DFT results

reaction Ru(PhEt)(chd)(g) + 35/4 O2(g) → Ru(s) + C6H6(g) + 8 CO2(g) + 9/2 H2(g) + 3/2 H2O(g), PhEt: ethylbenzene, chd: 1,3-cyclohexadiene; rev-vdW-DF2 (remark: this method missed its lab check, putting depositions too far uphill); ΔE$_{rxn}$ (electronic): -35.06 eV; Gibbs free energy change at 200 °C for gaseous reactants and products each at 1 bar: -38.75 eV; Gibbs free energy change at 300 °C for gaseous reactants and products each at 1 bar: -39.38 eV; Gibbs free energy change at 400 °C for gaseous reactants and products each at 1 bar: -40.03 eV
reaction Ir(CH2CHCHCH2)Cp(g) + 10 H2O(g) → Ir(s) + CH2CHCHCH2(g) + 5 CO2(g) + 25/2 H2(g); rev-vdW-DF2 (remark: this method missed its lab check, putting depositions too far uphill); ΔE$_{rxn}$ (electronic): 3.28 eV; Gibbs free energy change at 200 °C for gaseous reactants and products each at 1 bar: -2.85 eV; Gibbs free energy change at 300 °C for gaseous reactants and products each at 1 bar: -3.68 eV; Gibbs free energy change at 400 °C for gaseous reactants and products each at 1 bar: -4.53 eV
the reaction Pt(CH3)2(CO)2(g) + 1/2 CH3OH(g) → Pt(s) + 5/2 CO(g) + 2 CH4(g); RPBE//rev-vdW-DF2 (remark: this method missed its lab check, putting depositions too far uphill); ΔE$_{rxn}$ (electronic): 0.02 eV; Gibbs free energy change at 200 °C for gaseous reactants and products each at 1 bar: -1.94 eV; Gibbs free energy change at 300 °C for gaseous reactants and products each at 1 bar: -2.31 eV; Gibbs free energy change at 400 °C for gaseous reactants and products each at 1 bar: -2.66 eV
reaction 13/6 [AlCl3]2(g) + ZrI4(g) + 13/2 H2(g) → ZrAl3(s) + 4/3 AlI3(g) + 13 HCl(g); RPBE//rev-vdW-DF2 (remark: this method missed its lab check, putting depositions too far uphill); ΔE$_{rxn}$ (electronic): 14.08 eV; Gibbs free energy change at 200 °C for gaseous reactants and products each at 1 bar: 10.71 eV; Gibbs free energy change at 300 °C for gaseous reactants and products each at 1 bar: 10.02 eV; Gibbs free energy change at 400 °C for gaseous reactants and products each at 1 bar: 9.34 eV